AlCrMgS₄ [Imma]
functional: r²SCAN and PBEsol+U
frequency ω of the strongest infrared-active mode: 335 cm-1
integrated IR intensity (strongest peak): 621 km/mol
sum of IR intensities: 3261 km/mol
largest ω_LO among the polar modes: 438 cm-1

Zn3Ti2O7 [Cmc21]
functional: r²SCAN
frequency ω of the strongest infrared-active mode: 206 cm-1
integrated IR intensity (strongest peak): 2281 km/mol
sum of IR intensities: 17267 km/mol
largest ω_LO among the polar modes: 746 cm-1

Ba₄S₂SeTe [P2/m]
functional: r²SCAN+rVV10 and r²SCAN
frequency ω of the strongest infrared-active mode: 151 cm-1
integrated IR intensity (strongest peak): 424 km/mol
sum of IR intensities: 2225 km/mol
largest ω_LO among the polar modes: 231 cm-1

Ga₄MnO₈ [C2/m]
functional: r²SCAN+U and HSE06
frequency ω of the strongest infrared-active mode: 549 cm-1
integrated IR intensity (strongest peak): 2812 km/mol
sum of IR intensities: 10343 km/mol
largest ω_LO among the polar modes: 807 cm-1